Computed values

We ran RPBE//r²SCAN+rVV10 on the reaction HBr(g) → Br(surface) + 1/2 H2(g) on bare RuAl(110) following bromine adsorption, 8.0 × 10¹⁴ cm⁻² Br added (simulation cell with a 1.00 nm² cross-section parallel to the surface) (remark: r2SCAN+rVV10 missed its lab check; r2SCAN+rVV10's magnetism here may be an artefact) and found that its mean reaction energy between zero coverage and this coverage is -0.94 eV.